Calculated properties

a-InGaZnO4 obtained at a quenching rate of 3 K ps⁻¹, In atom (bonded to 6 O; 3.51 Å from the defect) at an O vacancy holding one H (charge -1; as H on metal; the missing O was bonded to 2 Ga and 2 Zn; nearest metals Zn at 1.3 Å, Zn at 1.6 Å, Ga at 2.3 Å, In at 2.8 Å and Ga at 3.2 Å); HSE06 on r²SCAN geometries (remark: such values missed their lab check, which had only other elements; a learned potential made the glass; it may ionize in a larger cell; metals trap two of the electrons, and in HSE06 such forms are almost never as stable as charge +1); quadrupole coupling C_Q of ¹¹⁵In: -240 MHz